{"formula": "Ca₂CuO₂Cl₂", "sg": "I4/mmm", "xc": "r²SCAN", "formation energy [eV/atom]": -2.34}
{"formula": "Hg2Mg3SSe4", "sg": "R3m", "case": "+2.4% uniaxial strain along [0001]", "xc": "r2SCAN+D3(BJ)", "theoretical smallest direct gap [eV]": 0.492}
{"formula": "Fe6SnSi", "sg": "P4/mmm", "case": "+3.6% uniaxial strain along [110]", "xc": "MACE-MPA-0 (machine-learned potential)", "volume [Å³/atom]": 12.5}
{"formula": "Zr₃Nb₃Ir₂", "sg": "Pmm2", "xc": "r²SCAN", "lattice constant a [Å]": 5.229, "lattice constant b [Å]": 5.311, "lattice constant c [Å]": 5.266, "density [g/cm³]": 10.64, "mean distance to the nearest neighbour [Å]": 2.685}
{"formula": "Pd3In7", "sg": "Im-3m", "case": "+2.4% uniaxial strain along [001]", "xc": "r²SCAN", "remark": "doubtful", "density of states within about 0.4 eV of the Fermi level [states/eV per atom]": 0.277}
{"formula": "CoPtAs", "sg": "F4̄3m", "case": "on the lattice of CoNiAs", "xc": "MS-B86bl", "density of states within about 0.2 eV of the Fermi level [states/eV per atom]": 0.470, "mean Fermi velocity [10⁵ m/s]": 4.352, "spin polarisation near the Fermi level [%]": 60.39, "largest spin moment on one atom [μB]": 0.387}
{"formula": "B5P2NSb2", "sg": "R3m", "xc": "HLE17", "density of states within about 0.2 eV of the Fermi level [states/eV per atom]": 0.059}
{"formula": "NiPtF₆", "sg": "P312", "xc": "HSE", "theoretical band gap [eV]": 4.03}
{"formula": "In₄NPSb₂", "sg": "R3m", "xc": "r²SCAN", "volume [Å³/atom]": 27.5}
{"formula": "HgZn₅S₅Se", "sg": "P3m1", "case": "-0.8% uniaxial strain along [0001]", "xc": "AM05", "onset of strong absorption (10 per μm) [eV]": 2.983, "reflectance at 589 nm [%]": 22.98, "refractive index at 589 nm": 2.821, "extinction coefficient at 589 nm": 0.221, "refractive index at 193 nm": 2.493, "extinction coefficient at 193 nm": 1.850}
{"formula": "KIn₂GaI₄", "sg": "P2/m", "xc": "GGA-PBEsol", "mean distance from the K site to its 6 nearest neighbours [Å]": 3.404}
{"formula": "NbNi₇", "sg": "P6̄m2", "xc": "r²SCAN", "volume [Å³/atom]": 11.2}
{"formula": "Mo₂W₂S₇Te", "sg": "P3m1", "case": "+0.8% uniaxial strain along [11-20]", "xc": "HSE06+D3", "theoretical smallest direct gap [eV]": 1.520, "hole mass (harmonic mean over directions) [m_e]": 1.206, "energy relative to the unstrained cell [meV/atom]": 0.373, "uniaxial stress, positive in tension [GPa]": 1.793}
{"formula": "MAX-phase Ta₂GaC", "case": "-2% biaxial strain in the (0001) plane", "xc": "BLYP", "density of states within about 0.2 eV of the Fermi level [states/eV per atom]": 0.413, "energy relative to the unstrained cell [meV/atom]": 9.258, "mean in-plane stress, positive in tension [GPa]": -5.223}
{"formula": "Co₅Ni", "sg": "Cmmm", "case": "+0.8% uniaxial strain along [100]", "xc": "GGA-PBEsol", "volume [Å³/atom]": 10.4}
{"formula": "CsRb₂Ag₃BiSb", "sg": "R3m", "xc": "GGA-PBEsol", "theoretical band gap [eV]": 1.05}
{"formula": "NaBiS₂", "sg": "R3m", "xc": "GGA-PBEsol", "elastic constant C13 [GPa]": 21.12, "elastic constant C33 [GPa]": 78.83, "elastic constant C44 [GPa]": 9.62, "Poisson's ratio (Hill average)": 0.314, "longitudinal speed of sound in a polycrystal [km/s]": 3.626, "transverse speed of sound in a polycrystal [km/s]": 1.888}
{"formula": "NaSr3Pd", "sg": "I4mm", "xc": "r²SCAN", "elastic constant C33 [GPa]": 17.94, "elastic constant C44 [GPa]": 6.70, "Poisson's ratio (Hill average)": 0.259, "longitudinal speed of sound in a polycrystal [km/s]": 2.945, "transverse speed of sound in a polycrystal [km/s]": 1.680, "elastic Debye temperature [K]": 157.8}
{"formula": "Pt5NiGe3", "sg": "Amm2", "case": "at 12 GPa", "xc": "r²SCAN", "density of states within about 0.2 eV of the Fermi level [states/eV per atom]": 0.241}
{"formula": "Be₆CdHgS₈", "sg": "F4̄3m", "xc": "MACE-MPA-0 (machine-learned potential)", "volume [Å³/atom]": 17.1}
{"formula": "In₃GaTe₂Se₂", "sg": "R3m", "case": "+2.4% biaxial strain in the (0001) plane, other dimensions held", "xc": "PET-OMat-S+D3(BJ) (machine-learned potential)", "energy relative to the unstrained cell [meV/atom]": 8.491, "mean in-plane stress, positive in tension [GPa]": 1.720}
{"formula": "HfZrTiSe₆", "sg": "Cm", "xc": "mBEEF", "remark": "doubtful: it includes the strain energy of another functional's geometry", "formation energy [eV/atom]": -1.31}
{"formula": "FeB-type TiB", "xc": "PET-MAD-S 1.6 (machine-learned potential)", "shear modulus (Hill average) [GPa]": 155.4, "Young's modulus (Hill average) [GPa]": 356.0, "Poisson's ratio (Hill average)": 0.145, "longitudinal speed of sound in a polycrystal [km/s]": 9.044, "transverse speed of sound in a polycrystal [km/s]": 5.825, "elastic Debye temperature [K]": 865.7, "lab value": "Young's modulus 371 GPa, Debye temperature 662 K (calorimetric, traces of TiB2, low-temperature specific heat)"}
{"formula": "Ag2CdSnSSe3", "sg": "Amm2", "xc": "r²SCAN", "volume [Å³/atom]": 27.3}
{"formula": "SrCuSF", "sg": "P4/nmm", "xc": "GGA-PBEsol", "median energy of the optical transitions [eV]": 5.880}
{"formula": "BaH₄O₂Br₂", "sg": "C2/m", "xc": "GGA-PBEsol", "remark": "doubtful", "lattice constant a [Å]": 10.02, "lattice constant b [Å]": 9.564}
{"formula": "Ti5NbFe6", "sg": "Immm", "xc": "GGA-PBEsol", "volume [Å³/atom]": 12.6}
{"formula": "COS", "sg": "R3m", "xc": "HSE06+BSE", "binding energy of the lowest direct exciton [eV]": 4.377, "energy of the lowest bright exciton [eV]": 4.865}
{"formula": "K2MgCl2I2", "sg": "I4/mmm", "case": "at 1 GPa", "xc": "r²SCAN", "theoretical smallest direct gap [eV]": 4.457}
{"formula": "Fe₅Ga₂Si", "sg": "I4/mmm", "case": "+0.75% biaxial strain in the (001) plane", "xc": "r²SCAN", "density of states within about 0.2 eV of the Fermi level [states/eV per atom]": 0.963, "spin polarisation near the Fermi level [%]": -51.20, "largest spin moment on one atom [μB]": 2.564}
{"formula": "Ge₂SnSiO₈", "sg": "Pmmm", "xc": "MACE-MPA-0+D3(BJ) (machine-learned potential)", "shear modulus (Hill average) [GPa]": 126.0, "Young's modulus (Hill average) [GPa]": 317.3, "Poisson's ratio (Hill average)": 0.259, "longitudinal speed of sound in a polycrystal [km/s]": 8.100, "transverse speed of sound in a polycrystal [km/s]": 4.620, "elastic Debye temperature [K]": 713.2}
{"formula": "CuAlTiSe4", "sg": "I-4", "xc": "SCAN", "volume [Å³/atom]": 24.1}